DFT results

We ran DFT (LDA) on L12 Ni3Sn [Pm-3m] and found that its density of states within about 0.4 eV of the Fermi energy is 0.800 states/eV per atom.
When Sc substituting for Ta in TaFe4Zn [F-43m] (1 in 4) is calculated with DFT (r2SCAN), the density of states within about 0.4 eV of the Fermi energy is 0.724 states/eV per atom, the spin polarization near the Fermi level is -25.48 %, the net spin magnetisation per cell is 30.16 Bohr magnetons and the maximum local spin moment is 2.307 Bohr magnetons.
We ran OFR2 on a neutral Rh-on-Si antisite defect in MgRh2Si [P4/mmm] (32-atom cell) and found that its density of states within about 0.4 eV of the Fermi energy is 0.400 states/eV per atom.
When the neutral C vacancy (site 1 of 2) in Ti2CN [P-1] (24-atom cell) is calculated with DFT (r2SCAN), the density of states within about 0.4 eV of the Fermi energy is 0.340 states/eV per atom.
When Ti5Ge3 [P63/mcm] is calculated with DFT (PBEsol), the density of states within about 0.4 eV of the Fermi energy is 0.738 states/eV per atom.
We ran DFT (r2SCAN) on Si at the C position in Ti3CN2 [P21/m] (1 in 4) and found that its density of states within about 0.4 eV of the Fermi energy is 0.375 states/eV per atom.
We ran WC on neutral B in an interstitial position in Ca3Zn [Cmcm] (24-atom cell) and found that its density of states within about 0.4 eV of the Fermi energy is 0.955 states/eV per atom.
We ran DFT (r2SCAN) on the neutral Ca vacancy in Ca2NiAuN [P4/mmm] (30-atom cell) and found that its density of states within about 0.4 eV of the Fermi energy is 0.452 states/eV per atom.
We ran MS-PBEl on B at the C position in Hf3CP [Cmcm] (1 in 6) and found that its density of states within about 0.4 eV of the Fermi energy is 0.393 states/eV per atom.
When a neutral Sc-on-Au antisite defect in ScCo4Au [F-43m] (24-atom cell) is calculated with v2-sregTM, the density of states within about 0.4 eV of the Fermi energy is 0.909 states/eV per atom, the spin polarization near the Fermi level is -59.32 %, the net spin magnetisation per cell is 21.28 Bohr magnetons and the maximum local spin moment is 1.550 Bohr magnetons.
We ran DFT (PBEsol) on Au substituting for Mo in VMoO5 [P4/n] (1 in 4) and found that its density of states within about 0.4 eV of the Fermi energy is 0.088 states/eV per atom, its spin polarization near the Fermi level is -5.01 %, its net spin magnetisation per cell is 0.992 Bohr magnetons and its maximum local spin moment is 0.357 Bohr magnetons.
When CdYCu [P-62m] is calculated with DFT (r2SCAN), the density of states within about 0.4 eV of the Fermi energy is 0.671 states/eV per atom.
We ran OFR2 on the neutral Ir vacancy (next to 12 Ir) in WIr7 [Fm-3m] (32-atom cell) and found that its density of states within about 0.4 eV of the Fermi energy is 0.780 states/eV per atom.
When Cu at the Pd position in Pd4NiAlP [P4/mmm] (1 in 16) is calculated with DFT (PBEsol), the density of states within about 0.4 eV of the Fermi energy is 0.277 states/eV per atom.
We ran hybrid DFT (HSE06) on Si at the Ge position in La3GeS2 [P-3m1] (1 in 4) and found that its density of states within about 0.4 eV of the Fermi energy is 0.317 states/eV per atom.
When Sc at the Ta position in Ta3W2Mo3 [R-3m] (1 in 12) is calculated with DFT (PBEsol), the density of states within about 0.4 eV of the Fermi energy is 0.626 states/eV per atom.
We ran hybrid DFT (HSE06) on W at the Mo position in V2MoAl [P42/mmc] (25% W) and found that its density of states within about 0.4 eV of the Fermi energy is 0.687 states/eV per atom.
When a neutral Ni-on-Al antisite (next to 8 Al and 4 Mo) in Mo2NiAl5 [P4/mmm] (32-atom cell) is calculated with DFT (PBEsol), the density of states within about 0.4 eV of the Fermi energy is 0.754 states/eV per atom.
We ran SCAN on a neutral Ir-on-Cr antisite in MoCr4Ir [F-43m] (24-atom cell) and found that its density of states within about 0.4 eV of the Fermi energy is 0.844 states/eV per atom.
When Fe at the Ta position in TaMoS4 [R3m] (1 in 4) is calculated with optB86b-vdW, the density of states within about 0.4 eV of the Fermi energy is 0.179 states/eV per atom.
When Ge substituting for Al (site 2 of 2) in D022 NbAl3 [I4/mmm] (1 in 27) is calculated with hybrid DFT (HSE06), the density of states within about 0.4 eV of the Fermi energy is 0.105 states/eV per atom.
When the neutral Zr vacancy (14-fold site) in Zr6RhAs2 [P31m] (27-atom cell) is calculated with hybrid DFT (HSE06), the density of states within about 0.4 eV of the Fermi energy is 0.610 states/eV per atom.
We ran rMS-RPBEl on Si at the Sn position in Cu3Au-type Pt3Sn (12.5% Si) and found that its density of states within about 0.4 eV of the Fermi energy is 0.357 states/eV per atom.
We ran DFT (LDA) on AgPtCu10 [I4/mmm] and found that its density of states within about 0.4 eV of the Fermi energy is 0.282 states/eV per atom.
When Lu substituting for La (next to 10 Mg and 3 Pd) in Mg4La2PtPd [Amm2] (1 in 6) is calculated with DFT (PBEsol), the density of states within about 0.4 eV of the Fermi energy is 0.566 states/eV per atom.
We ran DFT (r2SCAN) on LaNi2Si2 [P4/nmm] and found that its density of states within about 0.4 eV of the Fermi energy is 0.599 states/eV per atom.
When LaNiGe [P63/mmc] is calculated with DFT (PBEsol), the density of states within about 0.4 eV of the Fermi energy is 0.912 states/eV per atom.
We ran optB88-vdW on ScMnSi [P4/nmm] and found that its density of states within about 0.4 eV of the Fermi energy is 0.848 states/eV per atom, its spin polarization near the Fermi level is -7.68 % and its maximum local spin moment is 2.029 Bohr magnetons.
When TaZrS4 [P2/m] is calculated with HISS, the density of states within about 0.4 eV of the Fermi energy is 0.291 states/eV per atom.
When Ti at the Zr position in ordered Hf0.5Zr0.5B2 [P6/mmm] (1 in 4) is calculated with HSEsol+SOC, the density of states within about 0.4 eV of the Fermi energy is 0.086 states/eV per atom.
When a neutral Si vacancy in Ni3Si [I4/mmm] (32-atom cell) is calculated with DFT (LDA) (remark: doubtful: the average over energy may be far from the value at the Fermi level itself, and can even change the other way), the density of states within about 0.4 eV of the Fermi energy is 0.980 states/eV per atom.
We ran MS-PBEl on Sn substituting for Ta in TaCr2 [Fd-3m] (1 in 8) and found that its density of states within about 0.4 eV of the Fermi energy is 0.816 states/eV per atom.